Computed values

| Compound | Space group | Functional | Remark | Total magnetic moment per atom [μ_B/atom] |
|---|---|---|---|---|
| orthorhombic Sm2MoMn3Ge4 | C222 | DFT-r2SCAN | 4f moments left out | 0.20 |